formula  system  theory  remark  mean initial-state chemical shift in O 1s binding energy with respect to the same sites in the defect-free host [eV]
amorphous form of InGaZnO4  11 O atoms (those within 4 Å of the defect) at an O vacancy holding one H (charge +1; as H on metal; the missing O was bonded to 3 In and 1 Ga; nearest metals In at 2.1 Å, In at 2.2 Å, Ga at 2.3 Å, In at 2.3 Å and Ga at 3.3 Å)  DFT (r2SCAN)  not checked against measurements; a learned potential made the glass; without the cell's charged background, about 0.2 eV higher per unit of positive charge  0.11
amorphous In-Ga-Zn oxide (In:Ga:Zn = 1:1:4)  12 O atoms (those within 4 Å of the defect) at an O vacancy (charge +2; the missing O was bonded to 4 Zn; nearest metals Zn at 2.0 Å, Zn at 2.1 Å, Zn at 2.2 Å, Zn at 2.8 Å and Zn at 3.3 Å)  DFT (r2SCAN)  not checked against measurements; a learned potential made the glass; without the cell's charged background, about 0.2 eV higher per unit of positive charge  0.10
amorphous In-Ga-Zn-O (In:Ga:Zn = 1:3:2)  12 O atoms (those within 4 Å of the defect) at interstitial H (charge -1; as H on metal; nearest metals Zn at 1.9 Å, In at 1.9 Å, Ga at 2.6 Å, In at 2.8 Å and Zn at 2.8 Å)  DFT (r2SCAN)  not checked against measurements; a learned potential made the glass; usually not the lowest form at this charge; includes a lasting rearrangement of the glass; without the cell's charged background, about 0.2 eV higher per unit of positive charge  0.01
amorphous In-Ga-Zn-O (In:Ga:Zn = 1:3:6)  10 non-hydroxyl O atoms (those within 4 Å of the defect) at interstitial H (charge -1; as a hydroxyl; nearest metals Ga at 2.3 Å, Zn at 2.4 Å, Zn at 2.5 Å, Zn at 2.6 Å and Zn at 2.6 Å)  DFT (r2SCAN)  not checked against measurements; a learned potential made the glass; metals trap two of the electrons, and in HSE06 such forms are almost never as stable as charge +1; includes a lasting rearrangement of the glass; without the cell's charged background, about 0.2 eV higher per unit of positive charge  -0.19
amorphous In-Ga-Zn-O (In:Ga:Zn = 1:1:2)  13 O atoms (those within 4 Å of the defect) at an O vacancy holding one H (charge +1; as H on metal; the missing O was bonded to 1 In, 1 Ga and 2 Zn; nearest metals Zn at 1.9 Å, Zn at 1.9 Å, In at 2.3 Å, Ga at 2.9 Å and Ga at 3.6 Å)  DFT (r2SCAN)  not checked against measurements; a learned potential made the glass; without the cell's charged background, about 0.2 eV higher per unit of positive charge  0.11
amorphous In-Zn-O with In:Zn = 1:5  12 O atoms (those within 4 Å of the defect) at an O vacancy (charge +2; the missing O was bonded to 4 Zn; nearest metals Zn at 1.9 Å, Zn at 2.3 Å, Zn at 2.3 Å, Zn at 2.6 Å and Zn at 3.1 Å)  DFT (r2SCAN)  not checked against measurements; a learned potential made the glass; without the cell's charged background, about 0.2 eV higher per unit of positive charge  0.14
amorphous In-Ga-O with In:Ga = 1:1  14 O atoms (those within 4 Å of the defect) at an O vacancy (charge 0; the missing O was bonded to 3 In and 1 Ga; nearest metals Ga at 1.8 Å, In at 1.8 Å, In at 2.2 Å, In at 2.5 Å and Ga at 3.3 Å)  DFT (r2SCAN)  not checked against measurements; a learned potential made the glass  0.02
amorphous In-Ga oxide (In:Ga = 1:5)  12 O atoms (those within 4 Å of the defect) at interstitial H (charge -1; as H on metal; nearest metals Ga at 1.7 Å, In at 2.3 Å, Ga at 2.5 Å, In at 2.8 Å and In at 3.1 Å)  DFT (r2SCAN)  not checked against measurements; a learned potential made the glass; usually not the lowest form at this charge; without the cell's charged background, about 0.2 eV higher per unit of positive charge  -0.21